First-principles data

According to r²SCAN + SOC, electrons in CuCd2GaS4 [Cm] (remark: The undoped crystal's own electrons and holes change the coefficient by 10 μV/K or more up to 10¹⁸ per cm³ at 600 K and up to 10¹⁹ at 900 K, and the second set's often at heavier doping and lower temperature too. Those values hang on the gap, and on giving electrons and holes the same relaxation time. r2SCAN usually makes a gap too narrow. HSE06 gives these bands a gap of 1.13 eV) has a Seebeck coefficient at 900 K and a carrier concentration of 1e+18 cm⁻³ of -133 uV/K, a Seebeck coefficient at 900 K and a carrier concentration of 1e+19 cm⁻³ of -153 uV/K and a Seebeck coefficient at 900 K and a carrier concentration of 1e+20 cm⁻³ of -99 uV/K.